DFT results

According to r2SCAN meta-GGA, substitutional As on the Nb site in AlB2-type NbB2 (1 in every 8 substituted) has a density of states within about 0.4 eV of the Fermi energy of 0.312 states/eV per atom.